[r2SCAN+SOC] AuAg3In8 (Pm-3m), (111) surface, 11.4 Å film (remark: doubtful: it includes the strain energy of another functional's geometry): surface energy γ = 0.6 J/m2
[LDA] TiCoGe2 (P4/nmm), (100) surface, 9.2 Å film (remark: doubtful: it includes the strain energy of another functional's geometry): surface energy γ = 2.0 J/m2
[r2SCAN+rVV10] ScCo4Sn2Ge4 (I-42m), (001) facet, 8.3 Å film: surface energy γ = 1.6 J/m2
[HSE06] RhPt2Al4 (R-3m), (10-11) facet, 10.8 Å film (remark: doubtful: it includes the strain energy of another functional's geometry): surface energy γ = 1.8 J/m2
[HSE06] Ag4Al5 (P-1), (001) facet, 13.5 Å film (remark: doubtful: it includes the strain energy of another functional's geometry): surface energy γ = 0.7 J/m2
[PET-OMAD-S (machine-learned potential)] In2Ga2P3As (P3m1), (11-20) facet, 6.0 Å film: surface energy γ = 0.6 J/m2
[r2SCAN+rVV10] CoCu2Al (C2/m), (010) facet, 8.1 Å film (remark: doubtful: it includes the strain energy of another functional's geometry): surface energy γ = 2.2 J/m2
[r2SCAN+SOC] IrRh3 (Pmmm), (110) facet, 4.4 Å film: surface energy γ = 2.3 J/m2